Calculated properties

Calculations on InS2BrO8 [C2/m, No. 12] with DFT-r2SCAN yield a number of electrons in occupied 4p states per Br atom of 4.6, a band center ε_4p − E_VBM of occupied Br states of -1.19 eV, a number of electrons in occupied 2p states per O atom of 4.8 and a band center ε_2p − E_VBM of occupied O states of -3.92 eV.